Simulation summary

Q: What does ωB97X-D3(BJ) give for the gas-phase protolysis TaH3Cp2 + N2H4 → TaH2(NH2NH)Cp2 + H2?
A: The Ta–H bond distance (reacting bond, first reactant) is 1.77 angstrom, the Mayer bond index for the Ta-H bond that reacts in the first reactant is 0.92, the Hirshfeld partial charge on the Ta atom of the first reactant is 0.25 e, the internuclear distance of the reacting H–N bond in the second reactant is 1.02 angstrom and the Mayer bond index for the H-N bond that reacts in the second reactant is 0.99.

Task: estimate the ωB97X-D3(BJ) result for the gas-phase ligand exchange TaH3Cp2 + Zn(C2H5)2 → TaH2(C2H5)Cp2 + ZnH(C2H5).
Answer: Ta–H bond distance (reacting bond, first reactant) 1.77 angstrom, Mayer bond index for the Ta-H bond that reacts in the first reactant 0.92, Hirshfeld partial charge on the Ta atom of the first reactant 0.25 e, internuclear distance of the reacting Zn–C bond in the second reactant 1.96 angstrom, Mayer bond index for the Zn-C bond that reacts in the second reactant 0.97 and Hirshfeld atomic charge q(Zn) in the second reactant 0.48 e

Task: estimate the ωB97X-D3(BJ) result for the gas-phase insertion TaH3Cp2 + SiCl2 → TaH2(SiHCl2)Cp2.
Answer: Ta···H distance for the cleaved bond in the product 3.45 angstrom, residual Ta···H Mayer bond order in the product after cleavage of that bond 0.00, Ta-Si distance in the product (new bond) 2.52 angstrom, Mayer bond order of the product's new tantalum–silicon bond 0.94, Si-H distance in the product (new bond) 1.48 angstrom and Mayer bond order of the product's new silicon–hydrogen bond 0.94